Calculated properties

orthorhombic CoNbP2 (Pnma, orthorhombic)
functional: DFT (r2SCAN)
bare intraband plasma frequency ħω_p: 3.09 eV
minimum principal-axis bare plasma energy ħω_p,min: 2.23 eV
energy of the lowest-lying plasmon: 21.47 eV
solar absorptance of an opaque sample: 50 %
luminous transmittance of a 10 nm thick film: 24 %
hyperbolic bandwidth: 0.00 eV

tetragonal W5NbTa2 (I4/mmm, tetragonal)
functional: DFT (r2SCAN)
bare intraband plasma frequency ħω_p: 7.06 eV
minimum principal-axis bare plasma energy ħω_p,min: 6.62 eV
−ε_1/ε_2 at 633 nm: 0.27
solar absorptance of an opaque sample: 36 %
luminous transmittance of a 10 nm thick film: 24 %
hyperbolic bandwidth: 0.00 eV

tetragonal Ga4Cu3IrY2 (P-4m2, tetragonal)
functional: DFT (r2SCAN)
bare intraband plasma frequency ħω_p: 4.55 eV
minimum principal-axis bare plasma energy ħω_p,min: 3.07 eV
energy of the lowest-lying plasmon: 14.51 eV
−ε_1/ε_2 at 633 nm: 0.61
solar absorptance of an opaque sample: 36 %
luminous transmittance of a 10 nm thick film: 35 %

Y2Pd2Ge (C2/c)
functional: DFT (r2SCAN)
bare intraband plasma frequency ħω_p: 1.90 eV
minimum principal-axis bare plasma energy ħω_p,min: 1.67 eV
energy of the lowest-lying plasmon: 13.43 eV
−ε_1/ε_2 at 633 nm: 0.01
solar absorptance of an opaque sample: 46 %
luminous transmittance of a 10 nm thick film: 28 %

cubic Ti4AuS8 (F-43m, cubic)
functional: DFT (r2SCAN)
bare intraband plasma frequency ħω_p: 1.82 eV
energy of the lowest-lying plasmon: 19.82 eV
solar absorptance of an opaque sample: 63 %
luminous transmittance of a 10 nm thick film: 42 %
absorptive part ε_2 of the interband dielectric function averaged from 800 to 2500 nm: 10

tetragonal Cu2Pt5Y3 (P4/mbm, tetragonal)
functional: DFT (r2SCAN)
bare intraband plasma frequency ħω_p: 3.71 eV
minimum principal-axis bare plasma energy ħω_p,min: 2.96 eV
energy of the lowest-lying plasmon: 12.63 eV
−ε_1/ε_2 at 633 nm: 0.42
solar absorptance of an opaque sample: 37 %
luminous transmittance of a 10 nm thick film: 27 %

tetragonal Pd3MgLa2As4 (P-4m2, tetragonal)
functional: DFT (r2SCAN)
bare intraband plasma frequency ħω_p: 3.22 eV
minimum principal-axis bare plasma energy ħω_p,min: 2.09 eV
energy of the lowest-lying plasmon: 13.63 eV
solar absorptance of an opaque sample: 52 %
luminous transmittance of a 10 nm thick film: 29 %
hyperbolic bandwidth: 0.00 eV

monoclinic Cu6Pt5Pd (P2/m, monoclinic)
functional: DFT (r2SCAN)
bare intraband plasma frequency ħω_p: 6.24 eV
minimum principal-axis bare plasma energy ħω_p,min: 5.82 eV
−ε_1/ε_2 at 633 nm: 0.69
solar absorptance of an opaque sample: 30 %
luminous transmittance of a 10 nm thick film: 28 %
hyperbolic bandwidth: 0.00 eV

tetragonal RhHf2Ge2 (P4/mbm, tetragonal)
functional: DFT (r2SCAN)
bare intraband plasma frequency ħω_p: 2.18 eV
minimum principal-axis bare plasma energy ħω_p,min: 1.41 eV
energy of the lowest-lying plasmon: 16.73 eV
solar absorptance of an opaque sample: 49 %
luminous transmittance of a 10 nm thick film: 23 %
hyperbolic bandwidth: 0.05 eV

LaCu2Al (P63/mmc)
functional: DFT (r2SCAN)
bare intraband plasma frequency ħω_p: 4.17 eV
minimum principal-axis bare plasma energy ħω_p,min: 3.16 eV
energy of the lowest-lying plasmon: 12.35 eV
−ε_1/ε_2 at 633 nm: 0.72
solar absorptance of an opaque sample: 37 %
luminous transmittance of a 10 nm thick film: 36 %

tetragonal Zn2Mg9Ba (I4_1/amd, tetragonal)
functional: DFT (r2SCAN)
bare intraband plasma frequency ħω_p: 3.05 eV
minimum principal-axis bare plasma energy ħω_p,min: 2.71 eV
energy of the lowest-lying plasmon: 10.30 eV
−ε_1/ε_2 at 633 nm: 0.97
solar absorptance of an opaque sample: 24 %
luminous transmittance of a 10 nm thick film: 18 %

MnNiIr6 (P4/mmm)
functional: DFT (r2SCAN)
bare intraband plasma frequency ħω_p: 6.13 eV
minimum principal-axis bare plasma energy ħω_p,min: 5.98 eV
−ε_1/ε_2 at 633 nm: 0.27
solar absorptance of an opaque sample: 25 %
luminous transmittance of a 10 nm thick film: 8 %
hyperbolic bandwidth: 0.00 eV

monoclinic RuYGe2 (P2_1/m, monoclinic)
functional: DFT (r2SCAN)
bare intraband plasma frequency ħω_p: 3.56 eV
minimum principal-axis bare plasma energy ħω_p,min: 2.38 eV
energy of the lowest-lying plasmon: 17.17 eV
solar absorptance of an opaque sample: 50 %
luminous transmittance of a 10 nm thick film: 30 %
hyperbolic bandwidth: 0.00 eV

tetragonal SnSc2LiO (P4/mmm, tetragonal)
functional: DFT (r2SCAN)
bare intraband plasma frequency ħω_p: 2.94 eV
minimum principal-axis bare plasma energy ħω_p,min: 2.83 eV
energy of the lowest-lying plasmon: 8.62 eV
solar absorptance of an opaque sample: 59 %
luminous transmittance of a 10 nm thick film: 36 %
hyperbolic bandwidth: 0.00 eV

cubic CuPdRuGe (F-43m, cubic)
functional: DFT (r2SCAN)
bare intraband plasma frequency ħω_p: 5.04 eV
energy of the lowest-lying plasmon: 19.15 eV
−ε_1/ε_2 at 633 nm: 0.02
solar absorptance of an opaque sample: 44 %
luminous transmittance of a 10 nm thick film: 29 %
absorptive part ε_2 of the interband dielectric function averaged from 800 to 2500 nm: 28

hexagonal GaAuSr (P-6m2, hexagonal)
functional: DFT (r2SCAN)
bare intraband plasma frequency ħω_p: 5.50 eV
minimum principal-axis bare plasma energy ħω_p,min: 5.11 eV
energy of the lowest-lying plasmon: 3.48 eV
spectral width of the transmission window above the plasmon: 0.00 eV
−ε_1/ε_2 at 633 nm: 0.65
solar absorptance of an opaque sample: 32 %

tetragonal AlZn2Ta (P4/mmm, tetragonal)
functional: DFT (r2SCAN)
bare intraband plasma frequency ħω_p: 5.24 eV
minimum principal-axis bare plasma energy ħω_p,min: 5.13 eV
energy of the lowest-lying plasmon: 17.02 eV
solar absorptance of an opaque sample: 49 %
luminous transmittance of a 10 nm thick film: 23 %
hyperbolic bandwidth: 0.00 eV

tetragonal ZnMg3Y4 (P4/mmm, tetragonal)
functional: DFT (r2SCAN)
bare intraband plasma frequency ħω_p: 3.08 eV
energy of the lowest-lying plasmon: 11.78 eV
−ε_1/ε_2 at 633 nm: 0.15
solar absorptance of an opaque sample: 44 %
luminous transmittance of a 10 nm thick film: 29 %
hyperbolic bandwidth: 0.00 eV

hexagonal Ga2Cd3AgY3 (P-62m, hexagonal)
functional: DFT (r2SCAN)
bare intraband plasma frequency ħω_p: 3.41 eV
minimum principal-axis bare plasma energy ħω_p,min: 2.45 eV
energy of the lowest-lying plasmon: 12.00 eV
solar absorptance of an opaque sample: 45 %
luminous transmittance of a 10 nm thick film: 21 %
hyperbolic bandwidth: 0.00 eV

tetragonal GaIrRuTa (I-4m2, tetragonal)
functional: DFT (r2SCAN)
bare intraband plasma frequency ħω_p: 4.90 eV
minimum principal-axis bare plasma energy ħω_p,min: 1.98 eV
energy of the lowest-lying plasmon: 22.69 eV
solar absorptance of an opaque sample: 46 %
luminous transmittance of a 10 nm thick film: 19 %
hyperbolic bandwidth: 1.05 eV

orthorhombic CuYLaSi3 (Fmmm, orthorhombic)
functional: DFT (r2SCAN)
bare intraband plasma frequency ħω_p: 2.74 eV
minimum principal-axis bare plasma energy ħω_p,min: 2.55 eV
energy of the lowest-lying plasmon: 14.78 eV
solar absorptance of an opaque sample: 50 %
luminous transmittance of a 10 nm thick film: 27 %
hyperbolic bandwidth: 0.00 eV

tetragonal Pd3Mg5 (I4/mcm, tetragonal)
functional: DFT (r2SCAN)
bare intraband plasma frequency ħω_p: 5.76 eV
minimum principal-axis bare plasma energy ħω_p,min: 5.60 eV
energy of the lowest-lying plasmon: 9.46 eV
−ε_1/ε_2 at 633 nm: 1.8
solar absorptance of an opaque sample: 22 %
luminous transmittance of a 10 nm thick film: 43 %

tetragonal InZn4Ba2Si3 (P-4m2, tetragonal)
functional: DFT (r2SCAN)
bare intraband plasma frequency ħω_p: 3.98 eV
minimum principal-axis bare plasma energy ħω_p,min: 1.24 eV
energy of the lowest-lying plasmon: 12.09 eV
solar absorptance of an opaque sample: 45 %
luminous transmittance of a 10 nm thick film: 22 %
hyperbolic bandwidth: 0.11 eV

cubic RhNiTiMg (F-43m, cubic)
functional: DFT (r2SCAN)
bare intraband plasma frequency ħω_p: 4.39 eV
energy of the lowest-lying plasmon: 9.96 eV
solar absorptance of an opaque sample: 44 %
luminous transmittance of a 10 nm thick film: 25 %
absorptive part ε_2 of the interband dielectric function averaged from 800 to 2500 nm: 32